* ScCsCl3 (P6_3/mmc): r2SCAN+rVV10 (remark: In frozen waves, with the same functional and other k-points, the mode nearest to the one at 273 cm⁻¹ lies at 291, so that frequency is doubtful) dω/dP of the highest-frequency phonon 8.4 cm-1/GPa, mode Grüneisen parameter γ of the highest optical phonon 0.61, min. Grüneisen γ (modes ≥ 50 cm-1) 0.4, modulus of volume elasticity 22 GPa
* ordered SrBr1.6Cl0.4 (P4/n): r2SCAN+rVV10 root-mean-square displacement of Sr along one axis at 298 K 0.120 angstrom, root-mean-square displacement of Br along one axis at 298 K 0.130 angstrom, root-mean-square displacement of Cl along one axis at 298 K 0.119 angstrom
* KAlB4H16 (Fddd): r2SCAN maximum phonon wavenumber 2586 cm⁻¹, centroid of the phonon DOS 1099 cm⁻¹, first-moment Debye temperature 2109 K, maximum phonon gap width Δω_max 762 cm⁻¹, zero-point vibrational energy (ZPVE) 204.4 meV per atom, specific heat at constant volume at 298 K 1.73 J/g·K
* CdLi2SiO4 (Pmn2_1): r2SCAN position of the strongest infrared absorption band 881 cm⁻¹, intensity of the strongest IR band 916 km/mol, total infrared intensity 4426 km/mol, highest longitudinal-optic (LO) polar mode frequency 988 cm⁻¹